Simulation summary

Er3Si5(0001)/Si(111) interface with In substituted for Si (1.3×10¹⁴/cm²) was studied in HSE06 (remark: a coarse k-mesh; an idealized interface; the same calculation in r2SCAN failed its lab check), where its ΔΦ_Bn (doped − undoped) equals 0.23 eV.
the SiGe (Ge content 46.875%)/germanium heterojunction on Si0.21875Ge0.78125(001) was studied in HSE06 + SOC, where its conduction band offset (Ge relative to Si0.53125Ge0.46875) equals 0.333 eV, its valence band offset (Si0.53125Ge0.46875 relative to Ge) equals -0.415 eV, its calculated E_g(Si0.53125Ge0.46875) equals 0.790 eV and its calculated E_g(Ge) equals 0.708 eV.